First-principles data

elementary step Si3H8* → SiH3SiHSiH3* + H* on the Si termination of NbSi2(10-12) at 5.2 nm⁻² I precoverage, surface cell area 1.53 nm²
functional: optB88-vdW//rev-vdW-DF2
remark: the same calculation in rev-vdW-DF2 missed its lab check on clean surfaces' barriers; the surface itself rearranges; the layer rearranges into a higher form than its reference, and a lower one may exist
reverse activation barrier from the separately adsorbed products: 0.93 eV

the reaction SiH3Cl* → SiH2Cl* + H* on Si-terminated IrSi(011) (axes b < a < c) precovered with 5.1 F per nm², 1.57 nm² cell
functional: optB88-vdW//rev-vdW-DF2
remark: the same calculation in rev-vdW-DF2 missed its lab check on clean surfaces' barriers
reverse activation barrier from the separately adsorbed products: 1.22 eV

C2H2* → CHC* + H* on Al-precovered Al/Rh-terminated RhAl(110) (15.8 Al/nm²), surface cell area 1.01 nm²
functional: RPBE//rev-vdW-DF2
remark: the surface itself rearranges; an adsorbed state may be short-lived
reverse activation barrier from the separately adsorbed products: 0.91 eV

Si3H8* → SiH3SiHSiH3* + H* on Cl-precovered Co/Si-terminated CoSi(100) (8.5 Cl/nm²), surface cell area 1.17 nm²
functional: RPBE//rev-vdW-DF2
remark: the surface itself rearranges; the layer rearranges into a higher form than its reference, and a lower one may exist; the barrier may be too low, as DFT didn't follow the whole path
reverse activation barrier from the separately adsorbed products: 0.78 eV
transition-state energy referenced to the vapor-phase reactant: 2.89 eV

the reaction NH3* → NH2* + H* on Ir(211) precovered with 14.6 F per nm², 1.09 nm² cell
functional: RPBE//rev-vdW-DF2
remark: the layer rearranges into a lower form than its reference; the layer rearranges into a higher form than its reference, and a lower one may exist; the layer has a lower arrangement that the search missed; the barrier may be too high, as the path starts above the reactants' lowest state; the surface itself rearranges
reverse activation barrier from the separately adsorbed products: 1.38 eV

dissociation of adsorbed Si3H8 into adsorbed SiH3SiH2SiH2 and H on the Si-terminated C54-TiSi2(111) surface precovered with 3.7 N(CH3)2/nm², surface cell area 1.36 nm²
functional: rev-vdW-DF2
remark: this method missed its lab check on clean surfaces' barriers; the layer rearranges into a higher form than its reference, and a lower one may exist; an adsorbed state may be short-lived; the surface itself rearranges
reverse activation barrier from the separately adsorbed products: 1.01 eV

bond scission in AlH(CH3)2* to give AlH(CH3)* and CH3* on the NiAl(110) slab terminated by Al and Ni and precovered with nickel at 22.4 atoms/nm², surface cell area 0.94 nm²
functional: rev-vdW-DF2
remark: this method missed its lab check on clean surfaces' barriers; an adsorbed state may be short-lived; the surface itself rearranges; the program warned about an electronic state; the layer rearranges into a lower form than its reference
reverse activation barrier from the separately adsorbed products: 0.46 eV

dissociation of adsorbed Ir(C2H4) into adsorbed Ir and adsorbed C2H4 on Al/Ir-terminated IrAl(110) precovered with 5.9 AlCl/nm², surface cell area 1.02 nm²
functional: r2SCAN+rVV10//rev-vdW-DF2
remark: the same calculation in rev-vdW-DF2 missed its lab check on clean surfaces' barriers; an adsorbed state may be short-lived; the layer rearranges into a higher form than its reference, and a lower one may exist; only an estimate, as no saddle converged
reverse activation barrier from the separately adsorbed products: 1.62 eV

SiH2I2* → SiHI2* + H* over Si-terminated NiSi2(111) in the presence of 5.2 CH2CHCH2 per nm², surface cell area 1.15 nm²
functional: rev-vdW-DF2
remark: this method missed its lab check on clean surfaces' barriers; the surface itself rearranges; the layer rearranges into a higher form than its reference, and a lower one may exist; the layer has a lower arrangement that the search missed; the search may have missed a lower arrangement of the layer; the barrier may be too low, as DFT didn't follow the whole path
reverse activation barrier from the separately adsorbed products: 1.07 eV

the reaction cyclo[C(CHCH2)CHCHCHCH]* → cyclo[C(CCH2)CHCHCHCH]* + H* on Ru/Si-terminated CsCl-type RuSi(110) precovered with 14.4 Si per nm², 0.97 nm² cell
functional: optB88-vdW//rev-vdW-DF2
remark: the same calculation in rev-vdW-DF2 missed its lab check on clean surfaces' barriers; the surface itself rearranges; the barrier may be too high, as the path starts above the reactants' lowest state; the layer rearranges into a higher form than its reference, and a lower one may exist
reverse activation barrier from the separately adsorbed products: 1.49 eV

the reaction Si3H8* + I* → SiH3SiH2SiH2* + HI* on Si-terminated Mo3Si(110) precovered with 5.9 I per nm², 1.35 nm² cell
functional: RPBE//rev-vdW-DF2
remark: the layer rearranges into a higher form than its reference, and a lower one may exist
reverse activation barrier from the separately adsorbed products: 2.03 eV

dissociation of adsorbed Si2H6 into adsorbed SiH3SiH2 and H on F-covered, Si-terminated tetragonal WSi2(112) (16.9 F nm⁻²), surface cell area 1.24 nm²
functional: RPBE//rev-vdW-DF2
remark: the surface itself rearranges; the layer rearranges into a lower form than its reference; the layer has a lower arrangement that the search missed; counts from the reactant's rearranged layer; the top may be too high, as its layer is in a higher form than the reactant's; may include a further rebuilding of the surface
reverse activation barrier from the separately adsorbed products: 1.02 eV